According to RPBE//r²SCAN+rVV10, the reaction N(surface) + 3 HCl(g) → 3 Cl(surface) + NH3(g) on VN(100) from a bare start, with 1.5 N per nm² substituted, each by 3 Cl (0.67 nm² slab cell) (remark: not checked against measurements; its electronic state is in doubt) has a mean reaction energy (from zero up to this coverage) of -1.70 eV. According to DD-PBE0 on HSE06 geometries, B on Si's site next to S on C's site in 4H-SiC (P63mc) (4H polytype, charge 0, spin 1/2, on the hexagonal site of C and the hexagonal site of Si, about Cs symmetry, nucleus: S with 1 B at 2.09 Å and 3 Si at 2.18 to 2.23 Å, part of the defect, 2.23 Å from the atom with the most spin) (remark: the cell is far too small for this state; sensitive to the k-mesh; the isotropic part lacks core polarization) has an isotropic ³³S hyperfine coupling a of 52.0 MHz and an axial ³³S hyperfine coupling b (A∥ = a + 2b) of 1.61 MHz. According to HSE06, Hf on Si's site near the interface of SiO2 on Si0.75Ge0.25(001) strained to Si (1.4 Å into the amorphous SiO2 from interface 1, at a site bonded to 4 O) (remark: one site in one model; shallow levels aren't counted) has a stable charge across the gap of Si0.75Ge0.25 of 0.00 e. According to r²SCAN with semicore states, an O atom (bonded to 1 In, 1 Ga and 2 Zn at 1.97 to 2.16 Å) in amorphous InGaZnO_x (In/Ga/Zn molar ratio 2/1/2) (quenched, defect-free, sample ID 6) (remark: such values missed their lab check; a learned potential made the glass) has a quadrupole coupling C_Q of ¹⁷O of 2.87 MHz. At the binary-encounter-Bethe (BEB) theory on Hartree-Fock orbitals with an ωB97M-V threshold level, gaseous Fe(cod) (name: (1,5-cyclooctadiene)iron) (remark: not checked against measurements; spin-contaminated) shows an electron-impact ionization rate coefficient (Maxwellian electrons, kT = 2 eV) of 1.7e-15 m³/s, an electron-impact ionization rate coefficient (Maxwellian electrons, kT = 3 eV) of 8.5e-15 m³/s, an electron-impact ionization rate coefficient (Maxwellian electrons, kT = 5 eV) of 4e-14 m³/s and an electron-impact ionization rate coefficient (Maxwellian electrons, kT = 10 eV) of 1.8e-13 m³/s. At the HSE06 + transition-state theory with r²SCAN prefactors level, amorphous indium gallium zinc oxide (In:Ga:Zn = 1:1:4 in atomic ratio) with interstitial hydrogen (mean value over the sites) (remark: a learned potential made the glass; not checked against measurements) shows a log10 of the lowest-barrier hop's rate per second (charge +1, the proton moves to another O, at 100 °C) of 5.4 and a log10 of the lowest-barrier hop's rate per second (charge +1, the proton moves to another O, at 250 °C) of 7.5. At the r²SCAN+rVV10 level, a Pca2_1 HfO2 (010) slab in vacuum (6 cation layers) (polar axis c, 2×1 cell, bare, doped with 1 Ti for Hf per 53 Å² cell, dopants in the second cation layer at the face with the higher vacuum level before doping) (remark: not checked against measurements) shows a mean change on doping in the bond vectors of cation layer 1 (counted from the face with the higher vacuum level before doping) of 0.08 Å, a mean change on doping in the bond vectors of cation layer 2 (counted from the face with the higher vacuum level before doping) of 0.11 Å, a mean change on doping in the bond vectors of cation layer 3 (counted from the face with the higher vacuum level before doping) of 0.07 Å, a mean change on doping in the bond vectors of cation layer 4 (counted from the face with the higher vacuum level before doping) of 0.02 Å, a mean change on doping in the bond vectors of cation layer 5 (counted from the face with the higher vacuum level before doping) of 0.01 Å and a mean change on doping in the bond vectors of cation layer 6 (counted from the face with the higher vacuum level before doping) of 0.01 Å. According to r2SCAN, an O atom (bonded to 3 Zn; to 4 Zn without the defect; 3.80 Å from the defect) at an O vacancy (charge 0; the missing O was bonded to 4 Zn; nearest metals Zn at 1.5 Å, Zn at 1.8 Å, Zn at 1.9 Å, Zn at 2.5 Å and Zn at 3.3 Å) in amorphous oxide of Ga and Zn in the atomic ratio 1:5 (remark: not checked against measurements; a learned potential made the glass; with the core hole its sign may differ) has an initial-state O 1s binding-energy shift (relative to its element's mean in the defect-free film) of -0.67 eV and an initial-state O 1s binding-energy shift (relative to the same atom without the defect) of -0.26 eV. At the harmonic transition-state theory on r²SCAN+rVV10//rev-vdW-DF2 level, NH3_ads + O_ads → NH2_ads + OH_ads on the ScSi(010) surface (axes c < a < b) terminated by both Sc and Si (remark: the same calculation in rev-vdW-DF2 missed its lab check on barriers) shows a log10 of the backward rate constant in s⁻¹ (300 °C, per site at unit coverages) of 4.3. According to r²SCAN+rVV10, the reaction O-H* + GeI4 → O-GeI3* + HI (first ligand exchange) on (-111) surface of monoclinic HfO2, hydroxylated with 2.3 terminal and 2.3 bridging OH per nm² (A_cell = 1.31 nm²) has a highest occupied level of the slab (before the step, relative to vacuum) of -7.02 eV, a lowest unoccupied level of the slab (before the step, relative to vacuum) of -2.18 eV, a highest occupied level of the slab (after the step, with any gaseous product gone, relative to vacuum) of -6.90 eV and a lowest unoccupied level of the slab (after the step, with any gaseous product gone, relative to vacuum) of -3.96 eV. According to rev-vdW-DF2, the band of the twist of CH2 bonded to C and Ru (mixed with the rock of CH3 bonded to C; rock of CH2 bonded to C and Ru; one mode per cell) at the reacting site after the step Ru(dmbd)(CO)3 → Ru(dmbd)(CO)2* + CO (dmbd = 2,3-dimethylbutadiene) on hydroxylated α-Al2O3(0001) surface with 15.3 bridging OH groups per nm² (1.4 nm² per periodic cell) (remark: not checked against measurements; the product may have lower forms) has an infrared intensity (per cell, field normal to the surface) of 1.5 km/mol. According to TASK on r²SCAN+rVV10 geometries, (001)-oriented polar orthorhombic Hf0.5Zr0.5O2 (space group Pca2_1) between short-circuited (110)-oriented tungsten electrodes (t = 8 cation layers, cation-ordered, W (bcc) strained to lattice-match the film, abrupt monodomain model, P = 0 for cubic fluorite, 1/2 excess F per outermost cation site at the upper interface) (remark: not checked against measurements) has a difference between the polarities in the two interfaces' mean electron barrier (polarized up minus down) of 0.19 eV. At the r²SCAN+rVV10 level, Be on Ge's site in Ge4Se3S (P-1) (an ordered alloy, on the 2i site with 1 S + 2 Se neighbours at a mean 2.53 Å) shows a distance from the Be atom to its nearest neighbour, S (charge 0) of 2.02 Å and a displacement of the Be atom from the lattice site (charge 0) of 0.98 Å. According to rev-vdW-DF2, Si3H8(ads) → SiH3SiHSiH3(ads) + H(ads) on Mo3Si(110) (Si termination, Br precoverage 7.4 nm⁻²) (slab cell with a surface area of 1.35 nm²) (remark: this method missed its lab check on clean surfaces' barriers; it may split as it lands; the saddle has no imaginary mode on a rigid slab) has an activation barrier from the adsorbed reactant of 0.97 eV. According to HSE06, the Ta_{Hf}-H_{i} complex in ordered Hf0.5Zr0.5O2 (Pc, #7) (spin state with total moment 0 μB for defect charge 0 and 1 μB for defect charge -1, metastable form of the defect at charge -1) (remark: such energies were too low in their lab check) has a vertical photoionization energy (electron release from charge -1) of 1.69 eV. According to HISS, a Si dangling bond (backed by three O) with added H near the interface of SiO2 on Si(110) (model 2) (3.5 Å into the amorphous SiO2 from interface 1) (remark: one site in one model; a lower structure may be missing; the same calculation in HSE06 missed its lab check) has a binding energy (positive if bound) relative to a free H atom (charge 0 before and after) of 4.20 eV, a binding energy (positive if bound) relative to a free H atom (Fermi level at the VBM of Si) of 3.29 eV, a binding energy (positive if bound) relative to a free H atom (Fermi level at mid-gap of Si) of 4.00 eV and a binding energy (positive if bound) relative to a free H atom (Fermi level at the CBM of Si) of 4.20 eV. According to r2SCAN, an O vacancy near the interface of GeO2 on Ge(111) (3.0 Å into the amorphous GeO2 from interface 1, at a site bonded to 2 Ge, Fermi level at the VBM of Ge, against O2 molecules) (remark: one site in one model; not checked against measurements) has a formation energy (charge +1) of 5.04 eV and a formation energy (charge 0) of 3.11 eV. At the ωB97X-D3(BJ) level, the product-complex minimum on the gas-phase potential energy surface for the protolysis TaH2(CH3O)3 + H2 → TaH3(CH3O)2 + CH3OH (multiplicity = 1) shows a H-O distance (bond that the reaction forms) of 0.97 Å and a H-O Mayer bond order (bond that the reaction forms) of 0.93. According to optB88-vdW//rev-vdW-DF2, Mo(acac)3 adsorbed on Mo(110) precovered with 4.6 CH3 per nm² (1.75 nm² cell, acac: acetylacetonate) (remark: the same calculation in rev-vdW-DF2 missed its lab check on clean surfaces) has an adsorption energy (negative if bound) of -3.47 eV and a change in adsorption energy from the clean surface (positive if weaker) of 3.04 eV. At the r²SCAN+rVV10 level, the etch step (*O)3SiF + HF(g) + H2O(g) → (*O)2SiF2 + *OH + H2O(g) (HF breaking the Si-O back bond, with H2O as the proton's relay) on amorphous SiO2 with 1.4 × 10¹⁴ free OH groups/cm² (Si site with initial bond lengths Si-F 1.58 Å and Si-O 1.63, 1.63, 1.65 Å, breaking the 1.65 Å bond, 1.45 nm² cell) (remark: this method missed its lab check on barriers; a barrierless path may exist; a lower path may exist; one patch of a glass that a learned potential made; one site of one small amorphous model; other bonds change too; the saddle covers only part of the step; the surface is metastable, as it has a lower form) shows an activation barrier (from the adsorbed state) of 0.99 eV, a transition-state energy (relative to the separated reactants) of -0.21 eV and a reverse barrier (from the adsorbed products) of 2.44 eV. At the ωB97M-V//ωB97X-D3(BJ) level, the gas-phase electron-impact process LaCl3·py + e⁻ → LaCl2·py + Cl⁺ + 2 e⁻ (py: pyridine) (remark: not checked against measurements) shows a thermochemical threshold energy at 0 K of 18.04 eV. At the HISS level, a vacant O site near the interface of SiO2 on both polar faces of Al0.25Ga0.75N (1.1 Å into the amorphous SiO2 from interface 2, the N face, (000-1), of Al0.25Ga0.75N against SiO2, total charge 0, reaction: Si-Si + a free H atom → Si• + H-Si, or a bridge of H) (remark: one path at one site in one model; not checked against measurements) shows a forward barrier of 0.91 eV, a reverse barrier of 2.01 eV and a reaction energy (final less initial state) of -1.10 eV. At the r²SCAN+rVV10 level, the reaction H2S → SH* + H* (dissociative adsorption) on clean MgO(100) (in-plane supercell area 1.41 nm²) (remark: this method missed its lab check on barriers; no saddle was found; the barrier from the intact adsorbed state is unknown) shows an activation barrier (from the start of the path) of 0.00 eV. According to transition-state theory with Eckart tunneling on PBE0-D3(BJ)//ωB97X-D3(BJ) (ωB97X-V for some structures), the gas-phase ligand exchange WH(O)F3 + SiH4 → WH2(O)F2 + SiH3F (remark: not checked against measurements; part of the path wasn't followed, so the barrier may be higher) has a log10 of the rate constant in cm³ molecule⁻¹ s⁻¹ (100 °C, high-pressure limit) of -23.5, a log10 of the rate constant in cm³ molecule⁻¹ s⁻¹ (200 °C, high-pressure limit) of -21.4, a log10 of the rate constant in cm³ molecule⁻¹ s⁻¹ (300 °C, high-pressure limit) of -19.9 and a log10 of the rate constant in cm³ molecule⁻¹ s⁻¹ (400 °C, high-pressure limit) of -18.9. According to PBEsol + non-self-consistent spin-orbit coupling on rescaled r²SCAN geometries, a free-standing [10-10] nanowire (d = 0.75 nm) of trigonal Pt2Al3 (P-3m1, #164) (20 atoms/cell, cell formula Al12Pt8) (remark: partly reconstructed from the ideal cut; a lower structure may have been missed) has a density of states at the Fermi level (broadened, with the Fermi level inside its gap) of 0.383 states/(eV atom). According to r2SCAN, an O atom (bonded to 1 In, 1 Ga and 1 Zn; 3.69 Å from the defect) at interstitial H (charge +1; as a hydroxyl; nearest metals Zn at 2.4 Å, Zn at 2.6 Å, Zn at 2.8 Å, Ga at 2.9 Å and In at 3.0 Å) in amorphous InGaZnO_x (In/Ga/Zn molar ratio 1/1/2) (remark: not checked against measurements; a learned potential made the glass; includes a lasting rearrangement of the glass; without the cell's charged background, about 0.2 eV higher per unit of positive charge; with the core hole its sign may differ) has an initial-state O 1s binding-energy shift (relative to its element's mean in the defect-free film) of -0.21 eV and an initial-state O 1s binding-energy shift (relative to the same atom without the defect) of 0.12 eV. According to HSE06 ΔSCF on r²SCAN geometries, a Zn atom (neighbours O at 1.93, 2.04, 2.07, 2.22, 2.40 and 2.41 Å; nearest metal Ga at 2.98 Å) in amorphous Ga-Zn oxide (Ga:Zn = 5:1) (defect-free, quenched sample 3) (remark: not checked against measurements; a learned potential made the glass) has a core-level Zn 2p binding-energy shift (relative to its element's mean in the defect-free film) of 0.10 eV. At the HSE06+D3(BJ) level, F at an N vacancy near the interface of hexagonal BN with monolayer WSe2 (1.9 Å into the h-BN from interface 1) (remark: one site in one model; includes a wider rearrangement of the stack; not checked against measurements) shows a binding energy (positive if bound) relative to a free F atom (charge +1 before and after) of 3.92 eV and a binding energy (positive if bound) relative to a free F atom (Fermi level at the VBM of monolayer WSe2) of 4.48 eV. At the PBEsol on r²SCAN geometries level, Ti_i in amorphous Si3N4 (charge q = 0, average of all cells) (remark: not checked against measurements; a learned potential made the glass; the guest binds to a flaw of the glass in some cells; a lower path may be missing; charge or spin leaves the guest in some cells) shows a barrier to migrate 10 Å from its lowest site of 3.73 eV. According to r²SCAN+rVV10, the etch step (*Ge)2(*GeI)GeI + Br(g) → (*Ge)2GeIBr + *GeI• (Br• breaking the Ge-Ge dimer bond) on Ge(100)-(2×1), with one I on each dimer atom (1.28 nm² cell) (remark: this method missed its lab check on barriers; its electronic state is in doubt; semilocal DFT tends to lower or remove radicals' barriers; the etchant has already bound at the start; the saddle may be that of another motion; without the halogen atom's spin-orbit coupling) has a transition-state energy (relative to the separated reactants) of -0.55 eV. At the rev-vdW-DF2 level, the band of the bend of SiH bonded to three Si (6 modes per cell) at the reacting site after the step Si-H* + Hf(OMe)4 → Si-Hf(OMe)3* + MeOH on dimerized Si(100) slab (2×1 reconstruction, one terminal H per dimer atom) (1.2 nm² per periodic cell) (remark: not checked against measurements; the product may have lower forms) shows an infrared intensity (per cell, field normal to the surface) of 1.3 km/mol. According to G0W0@ωB97X-D3(BJ)//ωB97X-D3(BJ), gaseous MoO2Cl(NEt2) (name: chloro(diethylamido)dioxomolybdenum) (remark: not checked against measurements) has a binding energy of occupied level 19 (counted from the highest, with levels of like energy grouped) of 19.8 eV, a binding energy of occupied level 20 (counted from the highest, with levels of like energy grouped) of 21.6 eV, a binding energy of occupied level 21 (counted from the highest, with levels of like energy grouped) of 23.6 eV, a binding energy of occupied level 22 (counted from the highest, with levels of like energy grouped) of 24.3 eV, a binding energy of occupied level 23 (counted from the highest, with levels of like energy grouped) of 25.2 eV and a binding energy of occupied level 24 (counted from the highest, with levels of like energy grouped) of 27.8 eV.